Computed values

gaseous Mo(CF3)Cl5, name: pentachloro(trifluoromethyl)molybdenum / G0W0@ωB97X-D3(BJ)//ωB97X-D3(BJ) (remark: not checked against measurements) / ionisation energy of occupied level 13, counted from the highest, degenerate levels grouped 15.3 eV / ionisation energy of occupied level 14, counted from the highest, degenerate levels grouped 15.6 eV / ionisation energy of occupied level 15, counted from the highest, degenerate levels grouped 16.4 eV / ionisation energy of occupied level 16, counted from the highest, degenerate levels grouped 17.3 eV / ionisation energy of occupied level 17, counted from the highest, degenerate levels grouped 19.7 eV / ionisation energy of occupied level 18, counted from the highest, degenerate levels grouped 20.7 eV
gaseous Ni(CO)3(NCMe), name: (acetonitrile)tricarbonylnickel / G0W0@ωB97X-D3(BJ)//ωB97X-D3(BJ) (remark: not checked against measurements) / ionisation energy of occupied level 13, counted from the highest, degenerate levels grouped 29.6 eV / ionisation energy of occupied level 14, counted from the highest, degenerate levels grouped 34.2 eV
gaseous Y(iPr-fmd), name: (N,N'-diisopropylformamidinato)yttrium / G0W0@ωB97X-D3(BJ)//ωB97X-D3(BJ) (remark: not checked against measurements) / ionisation energy of occupied level 13, counted from the highest, degenerate levels grouped 14.9 eV / ionisation energy of occupied level 14, counted from the highest, degenerate levels grouped 15.4 eV / ionisation energy of occupied level 15, counted from the highest, degenerate levels grouped 16.8 eV / ionisation energy of occupied level 16, counted from the highest, degenerate levels grouped 18.9 eV / ionisation energy of occupied level 17, counted from the highest, degenerate levels grouped 19.0 eV / ionisation energy of occupied level 18, counted from the highest, degenerate levels grouped 20.4 eV
gaseous ScCp2(SiH3), name: bis(cyclopentadienyl)(silyl)scandium / G0W0@ωB97X-D3(BJ)//ωB97X-D3(BJ) (remark: not checked against measurements) / ionisation energy of occupied level 13, counted from the highest, degenerate levels grouped 18.2 eV / ionisation energy of occupied level 14, counted from the highest, degenerate levels grouped 22.7 eV / ionisation energy of occupied level 15, counted from the highest, degenerate levels grouped 27.1 eV / ionisation energy of occupied level 16, counted from the highest, degenerate levels grouped 37.8 eV
gaseous PdO(OH), name: hydroxooxopalladium / G0W0@ωB97X-D3(BJ)//ωB97X-D3(BJ) (remark: not checked against measurements) / ionisation energy of occupied level 13, counted from the highest, degenerate levels grouped 16.4 eV / ionisation energy of occupied level 14, counted from the highest, degenerate levels grouped 17.1 eV / ionisation energy of occupied level 15, counted from the highest, degenerate levels grouped 27.5 eV / ionisation energy of occupied level 16, counted from the highest, degenerate levels grouped 29.6 eV / ionisation energy of occupied level 17, counted from the highest, degenerate levels grouped 30.6 eV
gaseous SnMe2F, name: fluorodimethyltin / G0W0@ωB97X-D3(BJ)//ωB97X-D3(BJ) (remark: not checked against measurements) / ionisation energy of occupied level 13, counted from the highest, degenerate levels grouped 22.8 eV / ionisation energy of occupied level 14, counted from the highest, degenerate levels grouped 34.2 eV
gaseous Si(OH)3(OEt), name: ethoxytrihydroxysilane / G0W0@ωB97X-D3(BJ)//ωB97X-D3(BJ) / ionisation energy of occupied level 13, counted from the highest, degenerate levels grouped 18.0 eV / ionisation energy of occupied level 14, counted from the highest, degenerate levels grouped 19.4 eV
gaseous CrO2Cl(NH2), name: amidochlorodioxochromium / G0W0@ωB97X-D3(BJ)//ωB97X-D3(BJ) (remark: not checked against measurements) / ionisation energy of occupied level 13, counted from the highest, degenerate levels grouped 24.7 eV / ionisation energy of occupied level 14, counted from the highest, degenerate levels grouped 27.7 eV / ionisation energy of occupied level 15, counted from the highest, degenerate levels grouped 29.2 eV
gaseous OsOCl3, name: trichlorooxoosmium / G0W0@ωB97X-D3(BJ)//ωB97X-D3(BJ) (remark: not checked against measurements) / ionisation energy of occupied level 13, counted from the highest, degenerate levels grouped 15.4 eV / ionisation energy of occupied level 14, counted from the highest, degenerate levels grouped 16.0 eV / ionisation energy of occupied level 15, counted from the highest, degenerate levels grouped 16.0 eV / ionisation energy of occupied level 16, counted from the highest, degenerate levels grouped 16.1 eV / ionisation energy of occupied level 17, counted from the highest, degenerate levels grouped 25.4 eV / ionisation energy of occupied level 18, counted from the highest, degenerate levels grouped 25.8 eV
gaseous CH2FCHF, name: 1,2-difluoroethyl radical / G0W0@ωB97X-D3(BJ)//ωB97X-D3(BJ) (remark: not checked against measurements) / ionisation energy of occupied level 13, counted from the highest, degenerate levels grouped 21.6 eV / ionisation energy of occupied level 14, counted from the highest, degenerate levels grouped 25.0 eV / ionisation energy of occupied level 15, counted from the highest, degenerate levels grouped 25.5 eV / ionisation energy of occupied level 16, counted from the highest, degenerate levels grouped 37.2 eV / ionisation energy of occupied level 17, counted from the highest, degenerate levels grouped 38.7 eV
gaseous MoCpF2, name: (cyclopentadienyl)difluoromolybdenum / G0W0@ωB97X-D3(BJ)//ωB97X-D3(BJ) (remark: not checked against measurements; a ground state's spin is unsure) / ionisation energy of occupied level 13, counted from the highest, degenerate levels grouped 14.2 eV / ionisation energy of occupied level 14, counted from the highest, degenerate levels grouped 14.3 eV / ionisation energy of occupied level 15, counted from the highest, degenerate levels grouped 14.3 eV / ionisation energy of occupied level 16, counted from the highest, degenerate levels grouped 14.8 eV / ionisation energy of occupied level 17, counted from the highest, degenerate levels grouped 15.0 eV / ionisation energy of occupied level 18, counted from the highest, degenerate levels grouped 15.2 eV
gaseous Se(NH2)(NEtMe), name: amido(ethylmethylamido)selenium / G0W0@ωB97X-D3(BJ)//ωB97X-D3(BJ) / ionisation energy of occupied level 13, counted from the highest, degenerate levels grouped 18.8 eV
gaseous VO(OMe)2, name: dimethoxooxovanadium / G0W0@ωB97X-D3(BJ)//ωB97X-D3(BJ) (remark: not checked against measurements) / ionisation energy of occupied level 13, counted from the highest, degenerate levels grouped 16.1 eV / ionisation energy of occupied level 14, counted from the highest, degenerate levels grouped 22.3 eV / ionisation energy of occupied level 15, counted from the highest, degenerate levels grouped 27.5 eV / ionisation energy of occupied level 16, counted from the highest, degenerate levels grouped 30.6 eV
gaseous Ni(acac)2, name: bis(acetylacetonato)nickel / G0W0@ωB97X-D3(BJ)//ωB97X-D3(BJ) (remark: not checked against measurements; a ground state's spin is unsure; spin-contaminated) / ionisation energy of occupied level 13, counted from the highest, degenerate levels grouped 13.0 eV / ionisation energy of occupied level 14, counted from the highest, degenerate levels grouped 13.1 eV / ionisation energy of occupied level 15, counted from the highest, degenerate levels grouped 13.4 eV / ionisation energy of occupied level 16, counted from the highest, degenerate levels grouped 13.5 eV / ionisation energy of occupied level 17, counted from the highest, degenerate levels grouped 13.6 eV / ionisation energy of occupied level 18, counted from the highest, degenerate levels grouped 14.2 eV
gaseous Ti(NH2)2(NMe2)2, name: diamidobis(dimethylamido)titanium / G0W0@ωB97X-D3(BJ)//ωB97X-D3(BJ) (remark: not checked against measurements) / ionisation energy of occupied level 13, counted from the highest, degenerate levels grouped 15.7 eV / ionisation energy of occupied level 14, counted from the highest, degenerate levels grouped 19.6 eV / ionisation energy of occupied level 15, counted from the highest, degenerate levels grouped 22.7 eV / ionisation energy of occupied level 16, counted from the highest, degenerate levels grouped 25.1 eV / ionisation energy of occupied level 17, counted from the highest, degenerate levels grouped 26.9 eV
gaseous Rh(PMe3), name: (trimethylphosphine)rhodium / G0W0@ωB97X-D3(BJ)//ωB97X-D3(BJ) (remark: not checked against measurements) / ionisation energy of occupied level 13, counted from the highest, degenerate levels grouped 17.7 eV / ionisation energy of occupied level 14, counted from the highest, degenerate levels grouped 22.3 eV / ionisation energy of occupied level 15, counted from the highest, degenerate levels grouped 24.1 eV